When gaseous W(PF3)2 (name: bis(trifluorophosphine)tungsten) is calculated with r2SCAN-D4//ωB97X-D3(BJ) (remark: the singlet is spin-contaminated, so the true gap may differ much), the E(singlet) − E(triplet) is 0.14 eV.